crystal	symmetry	system	functional	remark	substitution energy [eV]
tetragonal AgInS2	-	Rh atom occupying an In lattice site (Rh_In), substitution level 1/8	GGA-PBEsol	-	2.20
GaAl3N2As2	P3m1, trigonal	Ge atom occupying an As lattice site (Ge_As) (next to 4 Al), substitution level 1/8	HSE06 hybrid DFT	doubtful: it includes the strain energy of another functional's geometry	1.57
Nb4AlC2P	P-6m2, hexagonal	Hg atom occupying an Al lattice site (Hg_Al), substitution level 1/4	DFT-LDA	doubtful: it includes the strain energy of another functional's geometry	0.51
PbB4O7	Pmn21, orthorhombic	P atom occupying an O lattice site (P_O) (site 1 of 4), substitution level 1/28	MACE-MPA-0 (machine-learned potential)	-	7.63
cubic TiAl3	-	Ta atom occupying a Ti lattice site (Ta_Ti), substitution level 1/8	GGA-PBEsol	doubtful	0.87
SrYBS4	P21/m, monoclinic	Be atom occupying a B lattice site (Be_B), substitution level 1/4	PET-OMAD-S (machine-learned potential)	-	-0.65
Zr2Ti2Se5Te3	P1, triclinic	Bi atom occupying a Te lattice site (Bi_Te) (site 2 of 3), substitution level 1/9	PET-OMAD-S (machine-learned potential)	doubtful: it includes the strain energy of another functional's geometry	1.24
ordered GaP0.875As0.125	Fmm2, orthorhombic	Ge atom occupying a P lattice site (Ge_P) (site 3 of 3), substitution level 1/14	GGA-PBEsol	doubtful	1.40